First-principles data

TaRu₃C [Pm3̄m]
functional: DFT-r2SCAN
net magnetic moment: 0.00 μB/atom

CsCaI3 [Pm-3m]
functional: DFT-r2SCAN
formation energy: -1.84 eV/atom

Pb₂Os(CN)₆ [P3̄]
functional: r2SCAN+rVV10
theoretical least direct gap: 3.63 eV

SrCO₃ [P6₃mc]
functional: DFT-r2SCAN
electronic permittivity: 2.65
lowest optical vibration at Γ: 110 cm⁻¹
highest vibration at Γ, with the longitudinal shift: 1578 cm⁻¹
mean frequency of the polar vibrations: 180 cm⁻¹

LiVO₃ [R3c], gap: own, wavelength: 589, thickness: 500
functional: r2SCAN+rVV10 with independent particles and r2SCAN+rVV10's gap, at 589 nm
refractive index at 589 nm, if that lies below the direct gap: 2.85
birefringence at 589 nm, if that lies below the direct gap: 0.492

CuBr₂ [C2/m]
functional: r2SCAN+rVV10
formation energy: -0.42 eV/atom
expt.: formation enthalpy -142 kJ/mol (monoclinic)

PdGeSe [Pmn21]
functional: r2SCAN+rVV10
density: 7.49 g/cm³
cohesive energy: 4.15 eV/atom
states at Fermi level: 0.15 per eV per atom

LiInAlP₂ [R3̄m]
functional: DFT-r2SCAN
volume: 20.8 Å³/atom

K₂Li₃InO₄ [P2₁/c]
functional: DFT-r2SCAN
volume: 13.3 Å³/atom

alpha-LiAlO2 [R-3m]
functional: DFT-r2SCAN
mean electron effective mass: 0.54 m_e

Mg₂Ga₂O₅ [C2/m]
functional: DD-r2SCANH with spin-orbit coupling
theoretical band gap: 5.51 eV

Hf₅Ni₅Al₃Sb₂ [C2]
functional: DFT-r2SCAN
formation energy: -0.65 eV/atom

Li₃IrAs₆ [R3̄c]
functional: r2SCAN+D4
net magnetic moment: 0.00 μB/atom

LaCuZnP2 [P3m1]
functional: DFT-r2SCAN
formation energy: -0.91 eV/atom

Fe₃Sn₂Sb [P6/mmm]
functional: DFT-r2SCAN
remark: the magnetic order is undecided
net magnetic moment: 1.32 μB/atom

SrCu₂Zn [R3̄m], wavelength: 633, thickness: 10
functional: DFT-PBEsol
chroma C*: 8
share of sunlight that a flat surface absorbs: 27 %
share of daylight that a film 10 nm thick passes: 54 %
width of the hyperbolic range of photon energy: 0.00 eV